DFT results

When Zr2Si3Te (space group Cmcm) is calculated with r2SCAN+rVV10, the net magnetic moment is 0.00 μB/atom.